| Formula | Space group | Case | Functional | Remark | Result | experimental value |
|---|---|---|---|---|---|---|
| MgZnO2 | C2/m | - | DFT-PBE | doubtful: it includes the strain energy of another functional's geometry | formation energy from the elements -1.93 eV/atom | - |
| ordered Al<sub>0.5</sub>Ga<sub>0.5</sub>Te | - | 2D slab | HSE06@PBE | - | E<sub>vac</sub> − E<sub>CBM</sub> 3.38 eV | - |
| MoO3-II | P21/m | sheet, 2 layers | HSE06@PBE | - | ionization energy 9.57 eV | MoO3 (Pnma): ionisation energy = 9.5 eV |
| CrSi2-type TaGe<sub>2</sub> | - | (0001) face, 6.7 Å film | PET-OMAD-S (machine-learned potential) | - | specific surface energy 1.77 J/m² | - |
| WSeS | P-6m2 | antimony at the sulfur position (site 1 of 2), 1 in 12 | DFT-r2SCAN | doubtful: it includes the strain energy of another functional's geometry | substitutional energy 2.81 eV | - |
| WTaS<sub>2</sub>Se<sub>2</sub> | P3m1 | - | DFT (LDA) | doubtful: the average over energy may be far from the value at the Fermi level itself, and can even change the other way | average DOS within approximately ±0.4 eV of the Fermi level 0.354 states/eV per atom | - |
| Al<sub>2</sub>B<sub>3</sub>As<sub>2</sub>P<sub>3</sub> | Cm | - | PET-MAD-S 1.6+D3(BJ) (machine-learned potential) | - | formation energy from the elements -0.25 eV/atom | - |
| RhTi | P-6m2 | (11-20) face, 8.6 Å film | DFT-PBE | - | electron work function 3.87 eV | - |
| RuTiO<sub>4</sub> | P-42<sub>1</sub>m | (100) face, 9.3 Å film | DFT-r2SCAN | - | specific surface energy 1.43 J/m² | - |
| Ga<sub>4</sub>Ti<sub>2</sub>Zr | I4/mmm | tantalum at the zirconium position, 1 in 4 | DFT-PBEsol | - | lattice parameter a 6.462 Å; c-axis lattice parameter 5.367 Å; mean dopant–neighbour distance over the 4 closest atoms 2.731 Å; per-atom volume change ΔV/V<sub>0</sub> -1.183 % | - |
| NbTiSi<sub>4</sub> | F222 | (110) face, 8.3 Å film | DFT-PBE | - | electron work function 4.19 eV | - |
| ordered PtGe<sub>0.5</sub>Si<sub>0.5</sub> | Pmn2<sub>1</sub> | (100) face, 5.5 Å film | PET-OMAD-S (machine-learned potential) | - | specific surface energy 1.51 J/m² | - |